Simulation summary

hydroxylated (101) face of α-cristobalite (SiO2) bearing 4.9 Q³ silanols per nm², etch step (*O)3Sn(OH) + HF(g) + H2O(g) → (*O)3SnF + H2O(g) + H2O(g) (HF replacing OH, with H2O as the proton's relay; Sn in place of the reacting Si atom), computational cell spanning 1.63 nm² in the surface plane by r2SCAN+rVV10 (remark: a lower adsorbed state, with the proton already passed, may exist) -> ΔZPE for co-adsorption of both molecules prior to reaction 0.19 eV
amorphous-phase InGaZnO4, O atom (bonded to 2 In and 1 Ga; 2.86 Å from the defect) at an O vacancy holding one H (charge +1; as H on metal; the missing O was bonded to 2 Ga and 1 Zn; nearest metals Ga at 1.8 Å, Zn at 2.0 Å, Ga at 2.8 Å, In at 2.9 Å and In at 3.4 Å) by LAK on r2SCAN geometries (remark: such values missed their lab check; a learned potential made the glass; includes a lasting rearrangement of the glass) -> ¹⁷O C_Q 4.85 MHz